Simulation summary

When WSSe bilayer undergoing AbA BcB → AbA CaC interlayer sliding, layers Se-W-S (lower) and S-W-Se (upper) counted from the bottom (in-plane lattice strained -4% along both axes, site letters run upward, cations lowercase and anions uppercase) is calculated with r2SCAN+rVV10 (remark: not checked against measurements), the interlayer slip barrier per unit interface area is 1.543 meV Å⁻², the peak shear stress between the layers is 434 MPa, the single-layer 2D elastic constant C11 is 196.0 N/m and the single-layer 2D elastic constant C12 is 38.0 N/m.